DFT results

We ran PBEsol on the band of the Hf-N stretch of N bonded to two C and Hf (mixed with the rock of CH3 bonded to C; rock of CH3 bonded to N; the highest in wavenumber of 3 such; one mode per cell) at the reacting site after the step O-H* + Hf(NEtMe)4 → O-Hf(NEtMe)3* + HNEtMe on Ge(100)-(2×1) surface made up of H–Ge–Ge–OH dimers with all OH groups on one side of the row (cell covering 1.3 square nanometres) (remark: the product may have lower forms) and found that its harmonic wavenumber is 559 cm-1.

When the reaction Ti(N(CH3)2)2(Cp)* → Ti(N(CH3)2)(Cp)* + N(CH3)2* on Si-terminated TiSi(210) (axes b < c < a) is calculated with optB88-vdW//rev-vdW-DF2 (remark: this method puts whole depositions too far uphill), the reaction energy (each species adsorbed separately) is -0.09 eV.

We ran transition-state theory on rev-vdW-DF2//r2SCAN+rVV10 on the reaction RuCp2 → C10H9Ru* + H* (by C-H scission; RuCp2 = bis(cyclopentadienyl)ruthenium) at a full inhibitor layer of acetylacetone (enol) (bound by Hacac → C5H7O2* + ½ H2; 2.5 per nm²), less one molecule per cell, on clean ruthenium (0001) surface (1.57 nm² periodic slab, gas held at 10 Pa) (remark: not checked against measurements; assumes that the H is carried off; with estimated vibrations) and found that its log10 of the net rate per site in s⁻¹, ignoring competing reactions (150 °C) is 3.8, its log10 of the net rate per site in s⁻¹, ignoring competing reactions (250 °C) is 3.1 and its log10 of the net rate per site in s⁻¹, ignoring competing reactions (350 °C) is 2.6.

We ran r2SCAN+rVV10 on the ligand transfer F* + TiCl4 → Cl* + TiFCl3, which hands Cl to the added Al atom (originally bonded to 5 F) on α-AlF3(01-12) with a single AlF3 ad-unit (simulation cell with a 1.92 nm² cross-section parallel to the surface) and found that its zero-point correction to the activation barrier (from the adsorbed state) is -0.03 eV, its zero-point correction to the transition-state energy (relative to the separated reactants) is 0.00 eV, its zero-point correction to the adsorption energy before reaction is 0.04 eV and its zero-point correction to the reaction energy (from the separated reactants to the separated products) is -0.01 eV.

We ran rev-vdW-DF2 on the reaction CH3CH* → CH2CH* + H* on Si-terminated Mo3Si(110) and found that its C-H distance in the transition state (breaking bond) is 1.75 Å, its magnitude of the transition state's imaginary frequency (rigid slab) is 622 cm-1, its net Bader charge on the adsorbate in the transition state is -1.11 e and its zero-point correction to the forward barrier is -0.12 eV.

We ran r2SCAN-D4/SMD//B3LYP-D4 on Si-Ge scission by HF with HCl (aqueous, SiGe modeled as the cluster Si(GeH3)(OH)2-GeH3) (3 extra explicit H2O, [preassociated etchant] = 1 M, associative mechanism) (remark: this method missed its lab check; in ωB97M-V/SMD it lies below a neighboring minimum, so is no barrier from that side) and found that its Gibbs energy of the third transition state relative to the separated reactants (2 H transfers, 25 °C) is 42.7 kJ/mol.

We ran ωB97M-V//ωB97X-D3(BJ) on bond scission in a free Ru(O2CH)2 molecule to form Ru(O2CH) and O2CH (remark: not checked against measurements) and found that its bond dissociation energy at 0 K is 4.49 eV.

When the deprotonation of [Hf(HO2)(OH)3(H2O)2] to [Hf(O2)(OH)3(H2O)2]⁻ and H⁺ in aqueous solution (ligand, in any protonation state: peroxide) is calculated with r2SCAN-D4/SMD//B3LYP-D4 with no outer waters and a literature proton hydration energy (remark: the same calculation in ωB97M-V/SMD missed its lab check; the method's mean absolute error on like measurements is 4.0 log units), the pKa at 25 °C is 6.1.

When the polar Pca2₁ phase of HfO2 with 9.38 cat.% Ni and compensating vacancies on 4.69% of O sites (no applied stress, one quasirandom Hf29Ni3O61 supercell, single-domain homogeneous reversal by way of the T phase (P4_2/nmc)) is calculated with r2SCAN+rVV10 (remark: an electronic state is unsure), the mean travel of the anions relative to the cations is 0.480 Å and the effective charge of an anion over its travel is -1.96 e.

We ran HSE06+rVV10 on r2SCAN+rVV10 geometries on one Ni atom on free-standing graphene with a divacancy whose 4 rim atoms are replaced by N (remark: the same calculation in r2SCAN+rVV10 missed its lab check) and found that its binding energy (at its deepest site, against the free atom, positive if bound) is 7.25 eV and its energy relative to an adatom on the pristine sheet (at its deepest site) is -6.69 eV.

We ran r2SCAN+rVV10 on the ligand transfer O* + PCl3 → O-PCl2* + Cl*, which hands Cl to a top Si atom (originally bonded to 4 O) on a-SiO2 with 1.4 free OH/nm² (simulation cell with a 1.45 nm² cross-section parallel to the surface) (remark: not checked against measurements; one patch of a glass that a learned potential made; the site is in a strained three-membered ring; the surface is metastable, as it has a lower form) and found that its activation barrier (from the adsorbed state) is 1.42 eV, its transition-state energy (relative to the separated reactants) is 0.93 eV, its reverse barrier is 2.54 eV and its overall barrier (largest rise from any state to a later one) is 1.42 eV.

We ran r2SCAN + SOC + Boltzmann transport with a constant relaxation time on Heusler PbPd2Y (Fm-3m, No. 225) (r2SCAN lattice parameters and atomic positions) (remark: the same calculation in r2SCAN missed its lab check on Hall coefficients for a constant mean free path; the lattice has imaginary phonons at 295 K in one or more functionals) and found that its ordinary weak-field Hall coefficient at 295 K (negative if electron-like) is 3.21 ×10⁻¹⁰ m³/C.

We ran PBEsol on r2SCAN+rVV10 geometries on N in place of O at the 180° domain wall on (010) in polar orthorhombic (Pca21) HfO2 (with the tetragonal pattern kept and the polar layers in register, at -1% biaxial strain across the polar axis, charge -1, defect at (0.25, 0.25, 0.25) of the non-polar parent's cell, 4-fold O site, one defect per 53 Å² of wall, wall moving with oxygen staying in its cation tetrahedron) (remark: not checked against measurements; uncorrected for its images' field, which can attract the wall) and found that its barrier for the wall to step through the defect (easier direction) is 0.187 eV, its barrier for the wall to step through the defect (harder direction) is 0.417 eV, its highest overall climb for the wall to pass the defect (easier direction) is 0.422 eV and its highest overall climb for the wall to pass the defect (harder direction) is 0.428 eV.

We ran RPBE//rev-vdW-DF2 on SiCl(CH3)3 adsorbed on Mo(110) (remark: the same calculation in rev-vdW-DF2 missed its lab check) and found that its adsorption energy (negative if bound) is 0.20 eV and its formation energy (against CH4(g), SiH4(g), HCl(g) and H2(g)) is 0.28 eV.

We ran r2SCAN with semicore states on a Ga atom (bonded to 5 O at 1.89 to 2.04 Å) in amorphous phase of InGaZnO4 (3 K/ps quench) (melt-quench model no. 3, without defects) (remark: such values missed their lab check; a learned potential made the glass; the sign means little, as η is near 1) and found that its quadrupole coupling C_Q of ⁷¹Ga is -8.8 MHz.

When a Ga atom (bonded to 3 N at 1.98 to 2.11 Å and 1 Ga at 2.68 Å; 1.8 Å from the defect's centre; 5.9 Å into the Al0.25Ga0.75N from the interface at the Ga face (0001) of Al0.25Ga0.75N) at an N vacancy (charge -1; 6.1 Å into the Al0.25Ga0.75N from the interface at the N face (000-1) of Al0.25Ga0.75N) in a stack of Al2O3 on Al0.25Ga0.75N(0001) is calculated with PBEsol ΔSCF on HSE06 geometries (remark: atoms' shifts narrowly missed their lab check; one small model of the interface; the glass has partly ordered), the core-level Ga 2p binding-energy shift (relative to the same atom without the defect) is -0.84 eV, the initial-state part of the Ga 2p shift (relative to the same atom without the defect) is -0.30 eV and the final-state (screening) part of the Ga 2p shift (relative to the same atom without the defect) is -0.54 eV.